- WMo3S3Se5 (space group Cm), neutral Mo vacancy (next to 4 S and 2 Se), 24-atom cell, from the pure elements: r2SCAN+D3(BJ) defect formation enthalpy ΔH_f 5.89 eV
- CuHf5Sb3 (space group P6_3/mcm, No. 193), neutral Hf vacancy (V(Hf)) (7-fold site), 36 atoms per supercell, pure elements as reference: PET-OMat-S (machine-learned potential) defect formation enthalpy ΔH_f 1.51 eV